Q: What does HSE06 give for a complex of interstitial hydrogen and tungsten on the hafnium site in ordered Hf<sub>0.5</sub>Zr<sub>0.5</sub>O<sub>2</sub> (space group Pc) (spin magnetic moments of 1 and 0 μB in charge states -2 and -3, respectively, metastable in charge state -3) (remark: such energies were too low in their lab check)?
A: The E<sub>opt</sub> (vertical), electron photoionization to the conduction band from charge -3 is 1.12 eV.

Q: What does HISS give for Ir on In's site in bixbyite In2O3 (space group Ia-3) (on the In site with 6 O neighbours at a mean 2.18 Å, net spin 3 μB at charge +3 and 2 μB at charge +2) (remark: the host also self-traps holes; such values missed their lab check)?
A: The vertical optical ionization energy, hole to the valence band, initial charge state +3 is 1.35 eV.